When Cs₂GeCl₅I [I4mm, tetragonal] is calculated with r2SCAN meta-GGA, the average electron effective mass is 0.54 mₑ.

We ran r2SCAN meta-GGA on Al₁₀As₈BiP [P-4, tetragonal] and found that its average electron effective mass is 0.30 mₑ.

We ran r2SCAN meta-GGA on Cd₂Mg₅ZnTe₈ [Amm2, orthorhombic] and found that its average electron effective mass is 0.17 mₑ.

We ran r2SCAN meta-GGA on Pb4SnS3Se2 [Cm] (remark: doubtful) and found that its average electron effective mass is 0.22 mₑ.

We ran r2SCAN+SOC on YSbS₃ [P2₁/m, monoclinic] (remark: doubtful) and found that its average electron effective mass is 0.85 mₑ.

We ran DFT-LDA on a 2D sheet of ordered Zr₀.₅Ti₀.₅S₂ [P2/m, monoclinic] (1-layer slab) (remark: doubtful: the gap is so narrow that the bands may be inverted) and found that its average electron effective mass is 0.43 mₑ.

When a sheet of Zr2TiS4Se2 [Cm] (2 layers) is calculated with optB88-vdW (remark: doubtful), the average electron effective mass is 0.57 mₑ.

When LaYLu2O6 [Pmn21] is calculated with r2SCAN meta-GGA (remark: doubtful), the average electron effective mass is 4.49 mₑ.

When PdSe6I2 [P-1] is calculated with r2SCAN+D3(BJ), the average electron effective mass is 0.60 mₑ.

When ordered Sr₀.₈Ca₀.₂S [I4/mmm, tetragonal] is calculated with mBEEF (remark: doubtful), the average electron effective mass is 0.45 mₑ.

When HgSbTeI [Cm, monoclinic] is calculated with HSE06 hybrid DFT, the average electron effective mass is 0.25 mₑ.

When Y₂Sb₄O₈BrCl [I4/mmm, tetragonal] is calculated with TPSS, the average electron effective mass is 0.25 mₑ.